AgCuZnGeTe4 (space group I-4, No. 82); DFT-HSE06 (remark: doubtful: it includes the strain energy of another functional's geometry); enthalpy of formation -0.27 eV atom⁻¹
AuSn4 (space group I41/a, No. 88); SCAN (remark: doubtful: it includes the strain energy of another functional's geometry); enthalpy of formation 0.00 eV atom⁻¹ [experiment: AuSn4 (phase not stated): formation enthalpy = -9.25 kcal/mol (298.15 K)]
CuAlSSe (space group Pc, No. 7), ordering with P1 symmetry, 50% of pairs unlike; SevenNet-l3i5+D3(BJ) (machine-learned potential); enthalpy of formation -0.73 eV atom⁻¹
SnSSe (space group I212121); DFT (LDA) (remark: doubtful: it includes the strain energy of another functional's geometry); enthalpy of formation -0.29 eV atom⁻¹
SrCoCdGa2 (space group P4/mmm); MACE-MPA-0 (machine-learned potential); enthalpy of formation -0.28 eV atom⁻¹
Mg2Cd2ZnSe5 (space group R3m, No. 160); MACE-MPA-0 (machine-learned potential); enthalpy of formation -0.76 eV atom⁻¹
Sn6SSeTe4 (space group Cm, No. 8); r2SCAN+rVV10 (remark: doubtful: it includes the strain energy of another functional's geometry); enthalpy of formation -0.33 eV atom⁻¹
Ca4Ni4Pb (space group C2/m, No. 12); optB88-vdW (remark: doubtful: it includes the strain energy of another functional's geometry); enthalpy of formation -0.29 eV atom⁻¹